Simulation summary

- spinel nickel orthogermanate, biaxially strained by +1% in the (001) plane: PET-OMat-S (machine-learned potential) softest optical mode frequency at q = 0 (negative if unstable) 144.3 cm^-1
- tin cadmium zinc selenide SnCdZn6Se8 [P-42m, No. 111]: DFT-PBEsol softest optical mode frequency at q = 0 (negative if unstable) 15.83 cm^-1